Calculated properties

IrY0.767Al0.233 (No. 221), random alloy; r²SCAN; volume: 18 Å³ per atom
Ba3MgNb2O9 (P-3m1), (10-10) surface, ending in half a plane of BaMgO over 2 O, from the bulk band edges; r²SCAN; electron affinity: 1.6 eV
O4 Sr1 Y2 (No. 62), V_Y defect, 4c site (0.08, 0.25, 0.39); HSE06 (remark: further charges may be stable); zero phonon line (electron capture at charge -2): 3.82 eV; relaxation energy (electron capture at charge -2): 1.22 eV; mean phonon energy (electron capture at charge -2): 46 meV; lower bound on the Huang Rhys factor (electron capture at charge -2): 26.8; classical barrier to nonradiative capture (electron capture at charge -2): 1.39 eV; emission peak if radiative (electron capture at charge -2): 2.60 eV
Sr3CoRuO6 (C2/c), neutral Co vacancy, Co-rich; r2SCAN+U; defect formation energy: 0.6 eV
Ag2 Al7 Sr3(10-11) (No. 166), Sr termination above Al, Sr and Ag and, on the other side, Al termination above Sr and Ag; r²SCAN; mean surface energy: 0.87 J/m²; mean tensile surface stress averaged over directions: 0.9 N/m
tetragonal SrTiO3, cobalt diffusing interstitially, doubly positive, unpaired electrons: 1; HSE06 (remark: The search reached its limit of time before it had tried every likely hop, so a lower path is likelier than usual; If the spin changes on the way, to 3 unpaired electrons, the barrier in r2SCAN could be as low as 1.56 eV; If the spin changes on the way, to 3 unpaired electrons, the barrier in HSE06 could be as low as 1.48 eV); migration barrier (in all three dimensions): 1.88 eV
Cd3SnBr8 (R-3m); r2SCAN+rVV10; volume: 30 Å³ per atom
C1 F1 La1 N2(110) (No. 63), F termination above La, from the bulk band edges; r²SCAN; electron affinity: 2.5 eV
SrTe2F10 (C2/c), La on Sr's site, in the growth that favours it most; r2SCAN+rVV10 with HSE06 band edges; formation energy with Fermi level in mid gap: 0.74 eV
Al2 As3 In1 (No. 9), As_In defect; DD-RSH-CAM; transition level above valence band (+2/+1): 0.63 eV; transition level below conduction band (+2/+1): 1.54 eV; transition level above valence band (+1/0): 1.03 eV; transition level below conduction band (+1/0): 1.14 eV; transition level above valence band (0/-1): 2.08 eV; transition level below conduction band (0/-1): 0.10 eV
monoclinic NdNbO4(110), NdO termination above O; r²SCAN; outer atoms move out from slab middle (O): 0.17 Å; outer atoms move out from slab middle (Nd): -0.28 Å
Au1 Pd1 Y2(10-1) (No. 11), Au termination above Y; r²SCAN; outer atoms move out from slab middle (Au): -0.20 Å
Sr2Sn (Pnma), (101) surface, ending in Sr over Sn, from the bulk band edges; r²SCAN; electron affinity: 2.5 eV
huntite-type NdGa3(BO3)4, Ga_Nd defect, growth conditions giving the lowest defect formation energy; r2SCAN with HSE06 band edges (remark: further charges may be stable); formation energy with Fermi level at valence band top (charge 0): 1.38 eV; formation energy with Fermi level at valence band top (charge -1): 5.88 eV; formation energy with Fermi level at valence band top (charge -2): 10.26 eV
ordered zincblende SiGe, manganese diffusing interstitially, net charge 0, unpaired electrons: 3; r²SCAN; migration barrier (in all three dimensions): 0.59 eV
Ba1 In2 Se4 (No. 70), Mg_In defect, 32h position, fractional coordinates 0.09, 0.3, 0.25; r2SCAN+rVV10 with HSE06 band edges (remark: further charges may be stable); unpaired electrons (charge 0): 1; unpaired electrons (charge -1): 0.00
Ag3 Nb1 S2 Se2 (No. 35), N_S defect; r2SCAN+rVV10 with HSE06 band edges (remark: further charges may be stable); unpaired electrons (charge 0): 1; unpaired electrons (charge -1): 0.00
Ba13 Bi11 O36(212) (No. 2), 2 O termination above 4 O and, on the other side, O termination above Ba12O10; r²SCAN; mean surface energy: 0.77 J/m²; mean tensile surface stress averaged over directions: 0.6 N/m
La0.208Lu1.792O3 (Ia-3), random alloy; r²SCAN; mixing energy: 18.4 meV/atom; interaction parameter: 0.492 eV per shared site; density: 9.06 g/cm³; volume above Vegard's law: -0.1 %
Cd4Te3Se (Pmm2), interstitial Se; HSE06 (remark: further charges may be stable); transition level above valence band (+2/0): 0.02 eV; transition level below conduction band (+2/0): 1.37 eV
Mo0.262W0.738S2 (No. 194), random alloy; r2SCAN+rVV10; volume: 18 Å³ per atom
Y0.125Sc0.875VO4 (No. 141), random alloy; r²SCAN; volume: 12 Å³ per atom
FeSi-type RuGe, V_Ru^{×} defect, Ru-rich chemical potentials; r²SCAN; defect formation energy: 0.7 eV
Al2 O15 Ti7(100) (No. 12), O termination above O and Al; r²SCAN; work function: 5.2 eV